Relaxed structures from a DFT study of interstitial Hf at the Frank partial of interstitial type in Si (Fd-3m)

They can include metastable forms and reference structures, such as a clean host or a free molecule. Learned potentials proposed many of the starting structures, and made any amorphous part.

The defect in the dipole's cell (HfSi624, charge +1, net moment 1 μB), relaxed in r2SCAN:
625
Lattice="20.0514 -20.3168 -0.0005 20.2121 20.3168 -0.0013 0 0 15.3992" pbc="T T T"
Si 25.352 -12.403 0.012
Si 25.37 -10.063 0.042
Si 18.653 -9.758 0.015
Si 14.122 -9.16 0.005
Si 20.904 -9.007 0.029
Si 14.14 -6.769 0.039
Si 23.298 5.955 0.029
Si 18.799 9.018 0.027
Si 21.042 9.781 0.005
Si 14.33 10.031 0.047
Si 14.351 12.373 0.018
Si 27.655 -9.548 0.081
Si 27.664 -7.173 0.086
Si 20.935 -6.654 0.061
Si 29.954 -6.711 0.062
Si 23.217 -5.963 0.074
Si 16.376 -5.901 0.057
Si 29.972 -4.37 0.098
Si 23.266 -3.58 0.102
Si 16.387 -3.522 0.102
Si 25.563 -2.864 0.118
Si 11.806 -2.811 0.113
Si 18.663 -2.74 0.103
Si 18.669 -0.368 0.147
Si 20.919 0.39 0.118
Si 20.998 2.763 0.084
Si 14.161 2.881 0.149
Si 27.762 3.093 0.08
Si 16.444 3.596 0.115
Si 23.26 3.576 0.06
Si 16.493 5.97 0.081
Si 9.777 6.549 0.117
Si 18.768 6.668 0.057
Si 12.046 7.114 0.101
Si 12.049 9.487 0.081
Si 25.373 -0.427 0.168
Si 9.754 4.155 0.166
Si 14.174 0.464 0.261
Si 11.914 -0.299 0.417
Si 27.388 0.746 0.592
Si 8.302 -1.333 1.477
Si 6.015 -1.132 1.607
Hf 29.273 -0.662 1.7
Si 5.951 1.128 1.663
Si 33.604 1.101 1.726
Si 31.295 1.31 1.672
Si 22.091 18.355 1.747
Si 19.739 -19.147 1.776
Si 6.391 -4.755 1.845
Si 8.51 -3.627 1.841
Si 35.848 -1.962 1.792
Si 33.724 -1.159 1.761
Si 3.841 1.958 1.754
Si 37.802 1.977 1.77
Si 22.135 16.015 1.842
Si 19.944 19.16 1.774
Si 24.113 -16.06 1.876
Si 17.555 -15.997 1.859
Si 19.75 -15.201 1.869
Si 26.439 -13.257 1.936
Si 13.07 -13.209 1.881
Si 19.753 -12.87 1.903
Si 15.259 -12.235 1.898
Si 21.988 -12.141 1.918
Si 15.274 -9.874 1.928
Si 10.814 -9.55 1.893
Si 17.505 -9.019 1.943
Si 10.861 -7.176 1.887
Si 33.352 -4.775 1.916
Si 35.637 -4.267 1.885
Si 31.146 3.656 1.866
Si 6.357 4.737 1.897
Si 33.289 4.773 1.86
Si 26.646 6.254 1.92
Si 28.829 7.275 1.886
Si 22.189 9.052 1.934
Si 28.886 9.641 1.887
Si 24.412 9.921 1.915
Si 17.714 12.145 1.919
Si 24.429 12.273 1.886
Si 19.944 12.886 1.897
Si 13.268 13.217 1.946
Si 26.617 13.238 1.866
Si 19.944 15.216 1.864
Si 28.744 -10.458 2.011
Si 22.018 -9.805 1.951
Si 24.295 -9.18 1.967
Si 31.023 -7.559 2.015
Si 24.332 -6.813 1.991
Si 17.526 -6.658 1.978
Si 26.615 -6.196 2.005
Si 12.986 -6.024 1.967
Si 19.79 -5.882 1.989
Si 26.711 -3.779 2.013
Si 12.973 -3.591 2.028
Si 19.822 -3.52 2.023
Si 29.057 -3.304 2.004
Si 22.109 -2.78 2.027
Si 15.235 -2.739 2.035
Si 22.014 -0.404 2.047
Si 24.222 0.401 2.049
Si 17.585 2.795 2.044
Si 24.398 2.813 1.99
Si 19.866 3.536 2.019
Si 26.582 3.888 1.952
Si 19.906 5.899 1.985
Si 13.11 6.187 2.03
Si 22.161 6.692 1.964
Si 15.388 6.812 2.005
Si 8.693 7.483 2.027
Si 15.416 9.173 1.975
Si 17.688 9.811 1.951
Si 10.969 10.393 2.012
Si 17.563 0.42 2.098
Si 10.788 3.149 2.125
Si 13.069 3.784 2.066
Si 15.302 -0.346 2.16
Si 10.875 0.714 2.419
Si 27.429 0.856 3.177
Si 8.824 -0.064 3.341
Si 5.035 -1.92 3.553
Si 7.148 1.597 3.583
Si 34.645 1.933 3.63
Si 20.752 -18.34 3.703
Si 32.594 -1.646 3.714
Si 2.88 -1.153 3.662
Si 36.856 -1.15 3.706
Si 30.97 0.074 3.715
Si 2.839 1.159 3.677
Si 36.804 1.164 3.685
Si 18.942 18.352 3.705
Si 20.825 -15.999 3.789
Si 23.042 -15.261 3.803
Si 16.459 -15.228 3.787
Si 16.43 -12.904 3.819
Si 23.076 -12.948 3.839
Si 18.645 -12.094 3.831
Si 11.961 -10.21 3.82
Si 9.713 -6.528 3.805
Si 5.186 -4.208 3.761
Si 9.732 -4.141 3.789
Si 32.271 -3.935 3.85
Si 27.785 3.137 3.811
Si 7.439 3.881 3.818
Si 29.952 4.244 3.791
Si 34.499 4.228 3.777
Si 29.986 6.62 3.804
Si 32.128 7.747 3.806
Si 27.738 10.276 3.82
Si 21.054 12.12 3.825
Si 27.787 12.636 3.798
Si 16.625 12.944 3.842
Si 23.262 12.937 3.809
Si 16.658 15.258 3.81
Si 23.229 15.255 3.773
Si 18.868 16.01 3.786
Si 25.356 -12.395 3.861
Si 25.376 -10.053 3.891
Si 18.658 -9.751 3.864
Si 27.661 -9.529 3.929
Si 14.125 -9.155 3.855
Si 20.91 -8.999 3.878
Si 27.672 -7.146 3.933
Si 14.143 -6.765 3.888
Si 20.947 -6.644 3.908
Si 16.38 -5.897 3.907
Si 23.234 -5.948 3.916
Si 23.306 -3.56 3.937
Si 25.619 -2.829 3.927
Si 25.48 -0.377 3.892
Si 21.016 2.76 3.948
Si 23.281 3.567 3.933
Si 23.31 5.947 3.895
Si 16.493 5.971 3.932
Si 18.769 6.669 3.91
Si 25.528 6.863 3.892
Si 18.8 9.019 3.878
Si 25.564 9.239 3.857
Si 12.048 9.49 3.937
Si 21.043 9.781 3.859
Si 14.329 10.032 3.9
Si 14.351 12.372 3.872
Si 29.954 -6.631 3.962
Si 29.967 -4.26 3.982
Si 16.393 -3.519 3.952
Si 11.805 -2.811 3.964
Si 18.672 -2.738 3.953
Si 18.701 -0.366 4.019
Si 20.968 0.388 4.006
Si 14.162 2.882 4
Si 16.446 3.597 3.969
Si 9.753 4.156 4.016
Si 9.776 6.55 3.968
Si 12.044 7.115 3.953
Si 14.174 0.464 4.114
Si 28.798 -0.759 4.209
Si 11.913 -0.299 4.269
Si 8.296 -1.333 5.327
Si 6.008 -1.131 5.456
Si 5.945 1.129 5.513
Si 31.521 1.428 5.548
Si 19.741 -19.144 5.626
Si 35.902 -1.972 5.643
Si 33.806 -1.131 5.618
Si 33.779 1.136 5.584
Si 3.834 1.959 5.604
Si 37.806 1.981 5.623
Si 22.089 18.359 5.598
Si 19.942 19.163 5.628
Si 24.111 -16.059 5.725
Si 17.552 -15.994 5.709
Si 19.749 -15.201 5.718
Si 13.085 -13.188 5.731
Si 15.27 -12.22 5.748
Si 10.814 -9.562 5.746
Si 10.862 -7.185 5.739
Si 6.389 -4.753 5.696
Si 35.647 -4.269 5.739
Si 8.508 -3.626 5.691
Si 31.174 3.715 5.71
Si 6.356 4.739 5.746
Si 33.307 4.805 5.709
Si 28.835 7.239 5.746
Si 28.888 9.616 5.743
Si 24.428 12.276 5.742
Si 19.943 12.888 5.747
Si 26.616 13.24 5.719
Si 19.944 15.218 5.713
Si 22.134 16.019 5.692
Si 26.439 -13.254 5.785
Si 19.753 -12.869 5.752
Si 21.989 -12.141 5.767
Si 15.282 -9.864 5.777
Si 22.017 -9.805 5.8
Si 24.293 -9.179 5.817
Si 17.512 -9.011 5.792
Si 24.325 -6.814 5.841
Si 17.536 -6.649 5.826
Si 12.986 -6.028 5.817
Si 19.802 -5.874 5.836
Si 33.358 -4.769 5.773
Si 19.91 5.897 5.837
Si 26.706 6.095 5.802
Si 22.166 6.688 5.821
Si 22.19 9.049 5.787
Si 15.416 9.173 5.825
Si 17.687 9.812 5.801
Si 24.411 9.925 5.779
Si 17.714 12.147 5.769
Si 13.271 13.224 5.8
Si 28.744 -10.45 5.86
Si 31.025 -7.547 5.878
Si 26.606 -6.195 5.856
Si 26.653 -3.777 5.884
Si 12.974 -3.594 5.878
Si 19.843 -3.509 5.866
Si 22.142 -2.776 5.868
Si 15.237 -2.741 5.884
Si 22.18 -0.399 5.9
Si 24.467 0.392 5.912
Si 17.59 2.794 5.895
Si 24.46 2.786 5.85
Si 19.873 3.534 5.872
Si 26.703 3.66 5.851
Si 13.067 3.784 5.915
Si 13.109 6.186 5.88
Si 15.387 6.812 5.855
Si 8.692 7.488 5.876
Si 10.968 10.402 5.866
Si 28.969 -3.313 6.015
Si 15.304 -0.348 6.01
Si 17.567 0.418 5.95
Si 10.786 3.149 5.975
Si 10.872 0.714 6.269
Si 29.023 -0.949 6.521
Si 8.82 -0.063 7.189
Si 30.982 0.05 7.347
Si 5.031 -1.917 7.404
Si 7.143 1.598 7.432
Si 32.627 -1.621 7.54
Si 2.876 -1.15 7.515
Si 2.833 1.161 7.53
Si 34.708 1.947 7.521
Si 20.745 -18.34 7.56
Si 20.822 -15.998 7.64
Si 16.461 -15.222 7.639
Si 5.184 -4.205 7.61
Si 9.732 -4.144 7.638
Si 36.868 -1.148 7.572
Si 36.849 1.166 7.563
Si 34.503 4.238 7.633
Si 27.788 12.629 7.647
Si 23.227 15.261 7.622
Si 18.873 16.011 7.637
Si 18.95 18.352 7.565
Si 23.04 -15.261 7.653
Si 16.432 -12.901 7.671
Si 23.075 -12.948 7.689
Si 25.355 -12.395 7.711
Si 18.646 -12.095 7.682
Si 11.96 -10.224 7.672
Si 25.375 -10.052 7.741
Si 18.656 -9.754 7.715
Si 14.123 -9.16 7.705
Si 20.906 -9.006 7.728
Si 14.144 -6.769 7.738
Si 9.713 -6.532 7.654
Si 32.278 -3.908 7.694
Si 7.437 3.881 7.667
Si 29.957 4.185 7.662
Si 23.324 5.928 7.742
Si 29.982 6.576 7.664
Si 25.554 6.814 7.729
Si 32.123 7.727 7.659
Si 18.798 9.019 7.727
Si 25.577 9.206 7.696
Si 21.041 9.782 7.707
Si 14.329 10.032 7.749
Si 27.74 10.266 7.669
Si 21.053 12.122 7.674
Si 14.353 12.373 7.723
Si 16.627 12.944 7.694
Si 23.258 12.944 7.658
Si 16.664 15.257 7.664
Si 27.66 -9.528 7.779
Si 27.668 -7.144 7.787
Si 20.937 -6.655 7.759
Si 29.953 -6.642 7.834
Si 23.218 -5.968 7.771
Si 16.382 -5.898 7.755
Si 23.265 -3.59 7.8
Si 16.399 -3.519 7.798
Si 25.554 -2.886 7.82
Si 11.805 -2.813 7.813
Si 18.682 -2.738 7.797
Si 21.021 0.381 7.829
Si 21.037 2.754 7.792
Si 27.901 2.834 7.771
Si 14.161 2.879 7.846
Si 23.31 3.546 7.781
Si 16.444 3.595 7.815
Si 16.493 5.969 7.78
Si 9.774 6.551 7.816
Si 18.767 6.669 7.757
Si 12.043 7.114 7.801
Si 12.049 9.488 7.785
Si 29.982 -4.27 7.908
Si 25.549 -0.461 7.893
Si 18.735 -0.367 7.85
Si 9.751 4.156 7.865
Si 14.171 0.462 7.959
Si 11.91 -0.301 8.116
Si 27.804 0.299 8.125
Si 8.296 -1.333 9.175
Si 6.009 -1.13 9.305
Si 31.425 1.344 9.307
Si 5.942 1.129 9.364
Si 33.706 1.133 9.403
Si 19.75 -19.144 9.496
Si 6.389 -4.754 9.543
Si 8.508 -3.627 9.539
Si 35.886 -1.966 9.501
Si 33.786 -1.129 9.471
Si 3.83 1.959 9.457
Si 37.817 1.982 9.503
Si 22.134 16.024 9.542
Si 22.089 18.362 9.455
Si 19.942 19.164 9.49
Si 24.11 -16.06 9.575
Si 17.551 -15.993 9.562
Si 19.747 -15.201 9.57
Si 26.438 -13.255 9.635
Si 13.08 -13.205 9.583
Si 19.752 -12.87 9.604
Si 15.264 -12.229 9.599
Si 21.988 -12.143 9.618
Si 15.277 -9.871 9.628
Si 10.813 -9.568 9.595
Si 17.507 -9.017 9.643
Si 10.862 -7.189 9.587
Si 33.359 -4.764 9.613
Si 35.648 -4.266 9.588
Si 31.183 3.651 9.563
Si 6.355 4.738 9.596
Si 33.3 4.784 9.568
Si 28.834 7.225 9.595
Si 22.19 9.046 9.63
Si 28.888 9.605 9.592
Si 17.686 9.812 9.649
Si 24.412 9.92 9.608
Si 17.716 12.145 9.619
Si 24.429 12.273 9.58
Si 19.943 12.889 9.596
Si 13.271 13.227 9.647
Si 26.615 13.239 9.565
Si 19.947 15.219 9.564
Si 28.744 -10.453 9.709
Si 22.014 -9.808 9.651
Si 24.291 -9.185 9.669
Si 31.028 -7.563 9.733
Si 24.318 -6.82 9.695
Si 17.529 -6.656 9.677
Si 26.601 -6.21 9.716
Si 12.986 -6.03 9.666
Si 19.793 -5.881 9.688
Si 26.636 -3.799 9.746
Si 12.976 -3.595 9.725
Si 19.827 -3.518 9.721
Si 22.117 -2.787 9.729
Si 15.239 -2.741 9.73
Si 17.59 2.792 9.737
Si 24.464 2.757 9.709
Si 19.874 3.532 9.709
Si 26.727 3.605 9.702
Si 19.91 5.895 9.68
Si 26.715 6.058 9.651
Si 13.11 6.179 9.725
Si 22.166 6.685 9.658
Si 15.386 6.81 9.701
Si 8.691 7.485 9.726
Si 15.416 9.171 9.672
Si 10.97 10.389 9.717
Si 28.92 -3.187 9.83
Si 22.14 -0.409 9.771
Si 15.308 -0.348 9.849
Si 17.575 0.417 9.78
Si 24.41 0.359 9.8
Si 10.785 3.148 9.822
Si 13.066 3.78 9.761
Si 10.87 0.714 10.115
Si 28.807 -0.735 10.205
Si 8.822 -0.063 11.037
Si 30.851 0.034 11.132
Si 5.036 -1.917 11.254
Si 7.146 1.597 11.28
Si 20.751 -18.34 11.424
Si 32.539 -1.62 11.357
Si 2.882 -1.151 11.369
Si 36.851 -1.149 11.429
Si 2.838 1.159 11.389
Si 36.794 1.163 11.413
Si 34.633 1.927 11.359
Si 18.937 18.352 11.423
Si 20.823 -15.998 11.491
Si 23.041 -15.262 11.504
Si 16.455 -15.23 11.494
Si 16.426 -12.908 11.521
Si 23.075 -12.949 11.54
Si 18.64 -12.1 11.532
Si 11.958 -10.228 11.522
Si 9.713 -6.531 11.5
Si 5.185 -4.205 11.459
Si 9.732 -4.143 11.485
Si 32.268 -3.915 11.53
Si 7.438 3.88 11.516
Si 29.949 4.166 11.503
Si 34.496 4.224 11.49
Si 29.984 6.564 11.511
Si 25.539 6.832 11.548
Si 32.12 7.723 11.508
Si 25.57 9.219 11.529
Si 27.738 10.269 11.512
Si 21.052 12.122 11.521
Si 27.788 12.631 11.493
Si 16.629 12.942 11.543
Si 23.258 12.946 11.498
Si 16.666 15.256 11.51
Si 23.227 15.262 11.468
Si 18.873 16.009 11.487
Si 25.355 -12.397 11.562
Si 25.375 -10.055 11.592
Si 18.651 -9.759 11.565
Si 27.661 -9.536 11.631
Si 14.12 -9.163 11.555
Si 20.901 -9.011 11.579
Si 27.664 -7.154 11.639
Si 14.141 -6.771 11.588
Si 20.93 -6.66 11.611
Si 29.939 -6.617 11.649
Si 23.21 -5.975 11.624
Si 16.377 -5.901 11.606
Si 16.39 -3.522 11.65
Si 18.668 -2.741 11.65
Si 21.018 2.756 11.636
Si 23.288 3.553 11.613
Si 23.313 5.934 11.583
Si 16.491 5.969 11.627
Si 18.765 6.669 11.601
Si 12.047 7.1 11.647
Si 18.797 9.019 11.574
Si 12.055 9.468 11.627
Si 21.039 9.783 11.55
Si 14.331 10.028 11.596
Si 14.357 12.369 11.566
Si 29.961 -4.225 11.698
Si 23.251 -3.598 11.656
Si 25.539 -2.896 11.682
Si 11.806 -2.813 11.66
Si 18.699 -0.369 11.698
Si 20.966 0.382 11.674
Si 27.876 2.83 11.669
Si 14.16 2.88 11.694
Si 16.443 3.595 11.659
Si 9.752 4.153 11.714
Si 9.775 6.547 11.665
Si 25.496 -0.472 11.78
Si 14.171 0.462 11.801
Si 11.912 -0.3 11.96
Si 27.744 0.281 12.084
Si 8.302 -1.332 13.025
Si 31.323 1.324 13.122
Si 6.015 -1.132 13.156
Si 5.953 1.128 13.215
Si 19.726 -19.146 13.343
Si 35.833 -1.964 13.343
Si 33.713 -1.142 13.297
Si 33.623 1.12 13.256
Si 3.844 1.959 13.307
Si 37.783 1.976 13.348
Si 22.091 18.357 13.304
Si 19.944 19.161 13.338
Si 24.112 -16.06 13.425
Si 17.551 -15.998 13.412
Si 19.747 -15.204 13.42
Si 13.072 -13.211 13.432
Si 15.259 -12.234 13.449
Si 10.812 -9.563 13.442
Si 10.86 -7.185 13.436
Si 6.391 -4.752 13.391
Si 33.36 -4.777 13.449
Si 35.643 -4.27 13.43
Si 8.51 -3.626 13.388
Si 31.156 3.645 13.42
Si 6.356 4.736 13.446
Si 33.289 4.774 13.42
Si 28.832 7.237 13.435
Si 28.887 9.615 13.437
Si 24.403 9.937 13.442
Si 24.425 12.284 13.422
Si 19.944 12.886 13.447
Si 26.615 13.243 13.41
Si 19.945 15.216 13.415
Si 22.135 16.017 13.393
Si 26.438 -13.258 13.485
Si 19.75 -12.872 13.454
Si 21.986 -12.145 13.468
Si 15.274 -9.875 13.478
Si 22.013 -9.81 13.501
Si 24.29 -9.186 13.519
Si 17.504 -9.02 13.493
Si 31.031 -7.586 13.535
Si 24.318 -6.821 13.546
Si 17.525 -6.659 13.528
Si 12.984 -6.029 13.515
Si 19.788 -5.884 13.539
Si 24.419 2.784 13.548
Si 26.651 3.711 13.502
Si 19.902 5.9 13.527
Si 26.684 6.129 13.48
Si 22.156 6.693 13.5
Si 22.185 9.053 13.475
Si 15.417 9.171 13.523
Si 17.688 9.81 13.5
Si 10.972 10.373 13.543
Si 17.716 12.145 13.47
Si 13.27 13.216 13.487
Si 28.744 -10.462 13.559
Si 26.603 -6.214 13.568
Si 26.651 -3.8 13.593
Si 12.972 -3.595 13.576
Si 19.817 -3.521 13.573
Si 22.104 -2.786 13.58
Si 15.233 -2.742 13.582
Si 22.069 -0.408 13.61
Si 17.549 0.419 13.629
Si 24.306 0.383 13.618
Si 17.58 2.794 13.586
Si 19.86 3.537 13.555
Si 13.069 3.78 13.614
Si 13.111 6.181 13.579
Si 15.388 6.81 13.552
Si 8.692 7.48 13.576
Si 28.958 -3.238 13.662
Si 15.292 -0.348 13.699
Si 10.787 3.148 13.673
Si 10.877 0.713 13.965
Si 28.758 -0.841 14.189
Si 8.828 -0.066 14.889
Si 30.873 -0.014 14.988
Si 5.04 -1.92 15.103
Si 7.153 1.596 15.132
Si 32.544 -1.68 15.236
Si 2.887 -1.153 15.215
Si 2.842 1.158 15.23
Si 34.58 1.919 15.208
Si 20.755 -18.341 15.258
Si 20.825 -16 15.34
Si 16.455 -15.234 15.34
Si 7.574 -7.677 15.341
Si 9.712 -6.526 15.35
Si 5.187 -4.208 15.31
Si 9.732 -4.139 15.336
Si 36.833 -1.153 15.262
Si 36.756 1.16 15.26
Si 34.495 4.219 15.334
Si 23.23 15.254 15.321
Si 18.866 16.009 15.336
Si 18.924 18.353 15.261
Si 23.041 -15.264 15.353
Si 23.073 -12.952 15.39
Si 16.424 -12.91 15.37
Si 18.64 -12.1 15.382
Si 11.959 -10.216 15.371
Si 32.261 -3.975 15.374
Si 7.44 3.881 15.367
Si 29.94 4.212 15.354
Si 29.983 6.601 15.362
Si 25.507 6.893 15.379
Si 32.123 7.738 15.357
Si 25.554 9.26 15.367
Si 27.736 10.281 15.357
Si 21.054 12.119 15.373
Si 16.625 12.944 15.392
Si 23.263 12.936 15.354
Si 16.657 15.258 15.36
